Al9Co2Eu (P6/mmm), at a pressure of 10 GPa | DFT (PBEsol) (remark: doubtful) | DOS near E_F (about ±0.4 eV): 0.442 states/eV per atom | spin polarisation near the Fermi level: 54.16 %
HfNb2O9Pb3 (Cmmm), +1% (001) biaxial strain | DFT-LDA | DOS near E_F (about ±0.4 eV): 0.307 states/eV per atom | E(ε) − E(0): 3.236 meV atom⁻¹ | average of the two in-plane principal stresses (tension taken as positive): 4.013 GPa
Ni3SiW2 (P63/mmc), uniaxial [0001] strain of -0.5% | DFT (PBEsol) | DOS near E_F (about ±0.4 eV): 0.946 states/eV per atom
N3TiZr2 (P21/m) | DFT-LDA | DOS near E_F (about ±0.4 eV): 0.362 states/eV per atom
ordered ReSe0.75Te1.25 (Pm) | DFT-LDA | DOS near E_F (about ±0.4 eV): 0.525 states/eV per atom
C3GeSi3Sn (P3m1), +2% biaxial strain parallel to (0001), zero out-of-plane strain | rev-vdW-DF2 | DOS near E_F (about ±0.4 eV): 0.127 states/eV per atom | E(ε) − E(0): 11.34 meV atom⁻¹ | average of the two in-plane principal stresses (tension taken as positive): 6.276 GPa
FeIn2S4 (iron indium sulfide) (Fd-3m), ferromagnetic configuration | DFT-LDA | DOS near E_F (about ±0.4 eV): 0.376 states/eV per atom | spin polarisation near the Fermi level: -93.88 % | largest single-site spin moment (m_max): 3.340 μB
AsGa2N3 (R3) | DFT (PBEsol) | DOS near E_F (about ±0.4 eV): 0.151 states/eV per atom
Fe3Li3O8Pd (R-3m) | DFT (PBEsol) (remark: doubtful: two programs disagree under PBEsol) | DOS near E_F (about ±0.4 eV): 0.407 states/eV per atom
Ge7Ni7PdSi (Pm), +0.8% (001) biaxial strain | DFT (PBEsol) | DOS near E_F (about ±0.4 eV): 0.345 states/eV per atom
MnFe2Co3Ni6 (Pmm2), on the lattice of MnFe2Pd3Ni6 | DFT (PBEsol) | DOS near E_F (about ±0.4 eV): 1.020 states/eV per atom | spin polarisation near the Fermi level: -45.63 % | largest single-site spin moment (m_max): 3.189 μB
rock-salt mercury sulfide (Fm-3m), initial space group R3m | rev-vdW-DF2 | DOS near E_F (about ±0.4 eV): 0.377 states/eV per atom | ΔE relative to Cmcm: -97.58 meV atom⁻¹